LiAg4I5 (R-3m, #166); optB88-vdW; calculated lowest direct bandgap: 1.149 eV
Na3In3SeS5 (P31m), at 0.5 GPa; DD-r2SCANH; calculated lowest direct bandgap: 3.534 eV
NaGaAs (C2/m), at 6 GPa; MN15-L; calculated lowest direct bandgap: 1.262 eV
2H-SiC (P63mc), +4.5% shear strain between [1-100] and [11-20]; HSE06 hybrid DFT; calculated lowest direct bandgap: 4.966 eV; vs measured: unstrained SiC (3C, F-43m): smallest direct gap 6.0 eV (298 K)
HfSSe (P3m1, #156), (0001) plane strained biaxially by -4.5%; HSE06+D3(BJ); calculated lowest direct bandgap: 1.897 eV
Zn5S2Te3 (I-4m2, #119); TASK; calculated lowest direct bandgap: 2.536 eV
HfSc2SrO6 (P-3m1, #164); HSE06 hybrid DFT; calculated lowest direct bandgap: 4.872 eV
GeSiC2 (P-6m2), +1% uniaxial strain along [1-100]; GFN1-xTB (tight binding) (remark: doubtful: it relaxed to a cell whose proportions differ from the given one's by over 8%); calculated lowest direct bandgap: 2.111 eV
MgP2O6 (P-31m, #162); r2SCAN0; calculated lowest direct bandgap: 10.00 eV
Al2SSe2 (Imm2, #44), constrained to the Ga2SSe2 lattice; GGA-PBEsol; calculated lowest direct bandgap: 2.050 eV
CaSrLi2As2 (P-3m1, #164); QSGW; calculated lowest direct bandgap: 2.565 eV
Zn2STe (R3m, #160), (10-10) plane strained biaxially by +3%; r2SCAN meta-GGA; calculated lowest direct bandgap: 0.461 eV